Calculations on gaseous SeBr4 (name: selenium tetrabromide) with ωB97X-D3(BJ) yield a shortest central atom–ligand distance d(Se–Br) of 2.280 Å, a longest Se–Br distance from the central atom to a ligand of 2.484 Å, a smallest angle subtended at selenium by two bonded bromine atoms of 91 ° and a maximum Br–Se–Br valence angle of 176 °.